Calculated properties

Task: estimate the DFT (PBEsol) result for a neutral missing Ru atom in rutile-type O2Ru (24-atom supercell, O-rich conditions).
Answer: ΔE_f -0.6 eV

Task: estimate the DFT (PBE) result for a neutral missing N atom (site 3 of 6) in Hf2N6Nb3Ti in P3m1, no. 156 (relative to the pure elements, supercell of 48 atoms).
Answer: ΔE_f 2.6 eV

Q: What does DFT (PBE) give for the neutral Ti self-interstitial in C2SiTi in R3m, no. 160 (relative to the pure elements, supercell of 28 atoms)?
A: The ΔE_f is 2.0 eV.

Q: What does DFT (PBEsol) give for a neutral Zr-on-Sr antisite in BaSrZrNbO6 in F-43m (40-atom cell, from the pure elements)?
A: The ΔE_f is 5.6 eV.

Task: estimate the PET-OMAD-S (machine-learned potential) result for neutral H in an interstitial position in alpha-cristobalite GeO2 in P4_12_12, no. 92 (24-atom supercell, Ge-rich conditions).
Answer: ΔE_f 0.8 eV

Q: What does DFT (PBE) give for a neutral Cs vacancy (12-fold site) in Cs2Tl2Cl3F3 in R3m (30-atom cell, from the pure elements)?
A: The ΔE_f is 5.0 eV.

Q: What does PET-OMat-S (machine-learned potential) give for a neutral missing Se atom in GeSeTh in I4/mmm, no. 139 (relative to the pure elements, supercell of 30 atoms)?
A: The ΔE_f is 4.1 eV.

Task: estimate the MACE-MPA-0 (machine-learned potential) result for neutral C in an interstitial position in Al2Cu in C2/m, no. 12 (36-atom supercell, Al-rich conditions).
Answer: ΔE_f 1.0 eV

Task: estimate the DFT (PBE) result for a neutral missing W atom in CuW in P4/mmm, no. 123 (32-atom supercell, Cu-rich conditions).
Answer: ΔE_f 2.3 eV

Q: What does MACE-MPA-0 (machine-learned potential) give for a neutral Zn vacancy (site 1 of 4) in MgZn4S4Se in Cm (30-atom cell, from the pure elements)?
A: The ΔE_f is 3.3 eV.

Q: What does DFT (PBE) give for a neutral missing P atom (next to 4 Al) in Al3AsGaP3 in R3m, no. 160 (relative to the pure elements, supercell of 32 atoms) (remark: doubtful: it includes the strain energy of another functional's geometry)?
A: The ΔE_f is 3.7 eV.

Q: What does r2SCAN+rVV10 give for a neutral Fe vacancy in marcasite FeS2 in Pnnm (24-atom cell, S-rich) (remark: doubtful: it includes the strain energy of another functional's geometry)?
A: The ΔE_f is 1.1 eV.

Q: What does LAK give for a neutral Ti-on-Hf antisite in HfO4Ti in Pc, no. 7 (relative to the pure elements, supercell of 24 atoms) (remark: doubtful: it includes the strain energy of another functional's geometry)?
A: The ΔE_f is 1.9 eV.

Task: estimate the PBE+D2 result for a neutral missing In atom in rock salt InP (32-atom supercell, In-rich conditions) (remark: doubtful: it includes the strain energy of another functional's geometry).
Answer: ΔE_f 2.4 eV

Task: estimate the DFT (PBEsol) result for a neutral S-on-Hg antisite in Cd3HgS3Se in P3m1, no. 156 (relative to the pure elements, supercell of 32 atoms) (remark: doubtful: two programs disagree under PBEsol).
Answer: ΔE_f 1.7 eV

Q: What does PBE+D3 give for a neutral S interstitial in Cd2SSe in P3m1 (36-atom cell, from the pure elements) (remark: doubtful: it includes the strain energy of another functional's geometry)?
A: The ΔE_f is 1.0 eV.

Q: What does PET-OMat-S (machine-learned potential) give for a neutral missing In atom (site 2 of 2) in BiIn2Ni6Sb in P2, no. 3 (relative to the pure elements, supercell of 30 atoms)?
A: The ΔE_f is 2.5 eV.

Task: estimate the DFT-LDA result for a neutral Cr vacancy in C40 CrSi2 in P6222 (27-atom cell, Si-rich) (remark: doubtful: it includes the strain energy of another functional's geometry).
Answer: ΔE_f 1.8 eV

Q: What does DFT-LDA give for the neutral In self-interstitial in In2SSe in R3m, no. 160 (relative to the pure elements, supercell of 28 atoms) (remark: doubtful: it includes the strain energy of another functional's geometry)?
A: The ΔE_f is 1.2 eV.

Q: What does DFT (PBE) give for a neutral missing O atom (site 2 of 4) in NbO8TaY2 in C2, no. 5 (relative to the pure elements, supercell of 24 atoms)?
A: The ΔE_f is 5.9 eV.

Q: What does DFT (PBE) give for a neutral missing O atom (site 1 of 5) in a sheet of Nb2O5 (28-atom supercell, O-rich conditions) (remark: doubtful: it includes the strain energy of another functional's geometry)?
A: The ΔE_f is 5.6 eV.

Q: What does DFT-LDA give for a neutral missing S atom in PtS2Se2Sn in P-3m1, no. 164 (relative to the pure elements, supercell of 24 atoms) (remark: doubtful: it includes the strain energy of another functional's geometry)?
A: The ΔE_f is 1.8 eV.

Q: What does DFT-LDA give for a neutral N vacancy (site 2 of 2) in delta-MoN in P63mc (32-atom cell, N-rich) (remark: doubtful: it includes the strain energy of another functional's geometry)?
A: The ΔE_f is 2.8 eV.

Task: estimate the r2SCAN meta-GGA result for a neutral missing Ti atom in C2NbTi in R-3m, no. 166 (relative to the pure elements, supercell of 28 atoms) (remark: doubtful: it includes the strain energy of another functional's geometry).
Answer: ΔE_f 6.7 eV

Q: What does DFT (PBEsol) give for a neutral missing Ge atom (site 2 of 2) in a sheet of AsGeSe (relative to the pure elements, supercell of 24 atoms) (remark: doubtful: it includes the strain energy of another functional's geometry)?
A: The ΔE_f is 2.3 eV.

Q: What does SevenNet-l3i5 (machine-learned potential) give for a neutral H interstitial in β-MoB2 in R-3m (24-atom cell, Mo-rich)?
A: The ΔE_f is 1.4 eV.

Task: estimate the DFT-LDA result for a neutral missing Nb atom (site 1 of 3) in N4Nb3Ta in Pmm2, no. 25 (relative to the pure elements, supercell of 32 atoms) (remark: doubtful: it includes the strain energy of another functional's geometry).
Answer: ΔE_f 2.5 eV

Q: What does DFT (PBEsol) give for a neutral missing O atom (site 4 of 6) in O4SiTi in P2, no. 3 (relative to the pure elements, supercell of 36 atoms) (remark: doubtful: it includes the strain energy of another functional's geometry)?
A: The ΔE_f is 5.6 eV.

Q: What does DFT (PBEsol) give for a neutral Ge vacancy (site 1 of 2) in SnGe2N4 in P21/m (28-atom cell, from the pure elements)?
A: The ΔE_f is 9.2 eV.

Q: What does r2SCAN meta-GGA give for a neutral missing Li atom (site 2 of 2) in LiO in P-62m, no. 189 (36-atom supercell, Li-rich conditions) (remark: doubtful: it includes the strain energy of another functional's geometry)?
A: The ΔE_f is 3.7 eV.

Task: estimate the DFT (PBEsol) result for a neutral missing Al atom in Al2BaLaSi2 in P6/mmm, no. 191 (relative to the pure elements, supercell of 36 atoms).
Answer: ΔE_f 1.6 eV

Q: What does DFT (PBEsol) give for a neutral Sb-on-Te antisite (site 2 of 6) in a sheet of BiSb3Te6 (relative to the pure elements, supercell of 20 atoms)?
A: The ΔE_f is 0.9 eV.